Calculated properties

With RPBE-D3//r²SCAN+rVV10, we obtain for SiMe4 adsorbed on amorphous SiO2 with 4.1 OH per nm² (coverage 0.69 per nm², intact) (remark: the same calculation in r2SCAN+rVV10 missed its lab check; one small patch, and a learned potential made the glass; the surface is metastable, as it has a lower form) an adsorption energy (negative if bound) of -0.63 eV.

With r²SCAN+rVV10, we obtain for AlMe3 adsorbed on Si(111), with one H on each top Si atom (coverage 0.87 per nm², intact) (remark: not checked against measurements; counts from the monomer, though the vapour can be largely dimers) an adsorption energy (negative if bound) of -0.40 eV.